{"compound": "4H-SiC", "space_group": "P63mc", "system": "vacancy of C, 4H polytype, charge -1, spin 1/2, on the quasi-cubic site of C, about Cs symmetry, nucleus: Si with 3 C at 1.95 to 2.07 Å and 1 Si at 2.55 Å, 2.77 Å from the atom with the most spin", "method": "hybrid DFT (HSE06)", "∫(ρ↑ − ρ↓) dV over the atom's Voronoi cell [electrons]": 0.109, "spin-up minus spin-down s occupation in the atom's PAW sphere [electrons]": -0.002, "spin-up minus spin-down p occupation in the atom's PAW sphere [electrons]": 0.005, "d contribution to the site's PAW-sphere spin magnetisation [electrons]": 0.022}
{"compound": "diamond cubic Si", "space_group": "Fd-3m", "system": "B on Si's site next to interstitial Mn, charge 0, spin 2, about Cs symmetry, nucleus: Si with 4 Si at 2.35 to 2.36 Å, 4.8 Å from the atom with the most spin, mean of 2 alike", "method": "hybrid DFT (HSE06)", "∫(ρ↑ − ρ↓) dV over the atom's Voronoi cell [electrons]": 0.015, "spin-up minus spin-down s occupation in the atom's PAW sphere [electrons]": 0.002, "spin-up minus spin-down p occupation in the atom's PAW sphere [electrons]": 0.006, "d contribution to the site's PAW-sphere spin magnetisation [electrons]": 0.001}